| formula | space group | system | theory | remark | result |
|---|---|---|---|---|---|
| LiMg₅In₄ | P1̄, triclinic | Hᵢ | r²SCAN | - | binding energy of one added H atom -0.21 eV; volume that one added H atom takes up 4.0 Å³; change of the cell's net moment with one H atom added 0.00 μB |
| MgHf₃N₄ | Pm3̄m, cubic | Hᵢ | GGA-PBEsol | - | binding energy of one added H atom -1.63 eV; volume that one added H atom takes up 3.2 Å³; change of the cell's net moment with one H atom added 0.00 μB |
| Pd6Al5 | Immm | interstitial H | r²SCAN | - | binding energy of one added H atom -0.56 eV; volume that one added H atom takes up 3.3 Å³; change of the cell's net moment with one H atom added 0.00 μB |
| Pd₁₅PtBi₄ | P4/mmm, tetragonal | Hᵢ | r²SCAN | - | binding energy of one added H atom 0.13 eV; volume that one added H atom takes up 3.8 Å³; change of the cell's net moment with one H atom added 0.00 μB |
| Hg₃BeTe₄ | P4̄3m, cubic | Hᵢ | r²SCAN+rVV10 | may include the filling of a band | binding energy of one added H atom -1.59 eV |
| HfTaC₂ | R3̄m, rhombohedral | Hᵢ | r²SCAN | - | binding energy of one added H atom -1.65 eV; volume that one added H atom takes up 2.7 Å³; change of the cell's net moment with one H atom added 0.00 μB |
| Gd₄Te₇ | P4̄m2, tetragonal | Hᵢ | r²SCAN | - | binding energy of one added H atom -0.22 eV; volume that one added H atom takes up 2.6 Å³; change of the cell's net moment with one H atom added 0.06 μB |
| Sc₆CN₂ | C2/m, monoclinic | Hᵢ | r²SCAN | - | binding energy of one added H atom 0.90 eV; volume that one added H atom takes up -1.5 Å³; change of the cell's net moment with one H atom added 0.00 μB |